DFT-PBEsol predicts that zincblende ZnS (F-43m) (uniaxially strained by +1.5% along [111], zero transverse strain) (remark: doubtful) has an axial stress under uniaxial loading (tensile positive) of 1.926 GPa.
GLLB-SC gives fluorite-type HgF2 (under uniaxial strain of -2.4% in the [111] direction) a theoretical lowest direct bandgap of 2.990 eV.